Computed values

Compound; Space group; Case; Functional; Remark; Result
fluorinated m-HfO2(-111) at a coverage of 18.3 F atoms nm⁻²; -; "surface Hf atom (bonded to 4 O and 4 F; 2.4 Å below the adsorbate-free surface's top heavy atom) beside reacted AlMe3 (split into CH3Al (on F) and C2H6 (with no bond to the surface)), θ = 0.76 nm⁻²"; r2SCAN ΔSCF on r2SCAN+rVV10 geometries; "its lab check passed, but had no case like this; the surface is metastable, as it has a lower form; other products may be lower; less sure for a transition metal in a compound"; initial-state Hf 4f7/2 chemical shift referenced to the substrate signal -0.15 eV
an isolated pair of neutral Ru and Sn atoms; -; lowest electronic state found, spin-unrestricted; scalar-relativistic Hartree-Fock; unlike r2SCAN's; "net unpaired electron count at an internuclear distance of 0.45 Å 6; net unpaired electron count at an internuclear distance of 0.6 Å 0.00; net unpaired electron count at an internuclear distance of 1.3 Å 2; net unpaired electron count at an internuclear distance of 1.4 Å 2; net unpaired electron count at an internuclear distance of 1.5 Å 4; net unpaired electron count at an internuclear distance of 1.6 Å 2"
nitrogen substituting for oxygen in amorphous gallium zinc oxide with Ga:Zn = 5:1; -; O site, d(O–Ga) = 1.84, 1.86 Å and d(O–Zn) = 2.03 Å in the pristine structure, E_F = E_CBM, chemical potentials from ½N2 and ½O2; HISS; "a learned potential made the glass; not checked against measurements, and a related check on crystals missed; a single hole may be bound too weakly; one site in one model"; defect formation energy E^f[X^q] for q = 0 4.71 eV
first intermediate in the H3PO4-assisted hydrolysis of the Si-N bond of the silicon nitride cluster model Si(NH2)3-NH2 in aqueous solution; -; "3 further explicit waters, etchant at 1 mol/L, associative path; at this point: adduct"; ωB97M-V/SMD//B3LYP-D4; -; "Wiberg bond order between the central Si and the leaving N 0.52; IAO net charge q(Si) of the central atom 1.73 e; leaving N atom charge (IAO) -0.80 e; Si-O Wiberg bond order (new bond) 0.46"
atomic carbon adsorbed as a layer on Si-terminated CoSi2(111); -; 1.12 nm² surface supercell; rev-vdW-DF2; the surface itself rearranges; "work function for an areal density of 0.9 adsorbates per nm² 5.01 eV; mean Bader partial charge summed over each adsorbate, at 0.9 adsorbates per square nanometer -1.67 e; work function for an areal density of 9.9 adsorbates per nm² 4.41 eV; mean Bader partial charge summed over each adsorbate, at 9.9 adsorbates per square nanometer -2.09 e; work function for an areal density of 13.5 adsorbates per nm² 4.80 eV; mean Bader partial charge summed over each adsorbate, at 13.5 adsorbates per square nanometer -1.99 e"
interstitial F at the coincidence interface of RuAl(110) with Ta-terminated WC-type TaN(0001); -; solute coverage 1 atom per 1.51 nm², 6:10 coincidence cell, 24.7° rotation, TaN strained 1.6% and -0.5%; r2SCAN; "not checked against measurements; an idealized interface, with no sites tried inside the TaN"; interstitial segregation energy from bulk RuAl at the lowest-energy segregation site (negative if exothermic) -2.09 eV
MnP-type NiSi; Pnma; -; TASK; not checked against measurements; "spin-summed Fermi surface area 24.1 Å⁻²; average Fermi velocity 7.95 ×10⁵ m/s; DOS at E_F 0.233 states/(eV atom)"
zinc monoxide; -; (F_O–Sn_Zn) defect complex, charge +1, atom: Sn with 3 O at 2.09 to 2.10 Å, part of the defect; HSE06 ΔSCF on r2SCAN geometries; such values missed their lab check, which had only other elements; Sn 3d core-level shift with respect to Sn_Zn in the +2 charge state -1.86 eV
bare Cu(111); -; full inhibitor layer of benzenethiol (bound by PhSH → C6H5S* + ½ H2), 1.48 nm² cell, 5.4 molecules per nm²; optB88-vdW//r2SCAN+rVV10; "r2SCAN+rVV10 missed its lab check on layers' densities and losses; the full layer is bonded otherwise than a lone molecule"; "mean ΔE_r per molecule -1.28 eV; energy change on re-adsorption of the most loosely bound inhibitor molecule -1.08 eV"
SiF3_ad → SiF2_ad + F_ad on RhSi(011) (MnP-type, Si-terminated, axes b < a < c); -; -; optB88-vdW//rev-vdW-DF2; not checked against measurements; reaction energy for separately adsorbed reactants and products -0.34 eV
interstitial O2 molecule in a-InGaO with In:Ga = 2:1; -; at a site beside a void where it rests at charge 0 as a triplet O2 molecule, with O bonded to In at 2.40 Å, and O bonded to In at 2.63 Å, Fermi level at the conduction band minimum, against O2 gas; r2SCAN; "a learned potential made the glass; not checked against measurements, and a related check on crystals missed; without dispersion; one site in one model"; "defect formation energy E^f[X^q] for q = 0 1.02 eV; defect formation energy E^f[X^q] for q = -1 0.03 eV; defect formation energy E^f[X^q] for q = -2 -0.18 eV"
reaction H2O* + Br* → HBr* + OH* on Si-terminated tetragonal MoSi2(112); -; -; optB88-vdW//rev-vdW-DF2; "the same calculation in rev-vdW-DF2 missed its lab check; a lower minimum lies just before the saddle; the top lies below the separated reactants or products"; E_a relative to separately adsorbed reactants 0.22 eV